trigonal V₂N (space group P-31m, #162), vacancy-assisted rhodium migration, occupying the V lattice site, associated with a missing V atom
functional: optB86b-vdW on r²SCAN geometries
remark: the same calculation in r2SCAN missed its lab check
diffusion activation energy at constant vacancy concentration: 2.24 eV

hexagonal MoP (space group P-6m2, #187), vacancy-assisted sodium migration, occupying the Mo lattice site, associated with a missing Mo atom
functional: PBEsol on r²SCAN geometries
remark: the same calculation in r2SCAN missed its lab check; a structure wasn't relaxed in its final electronic state
diffusion activation energy at constant vacancy concentration: 3.86 eV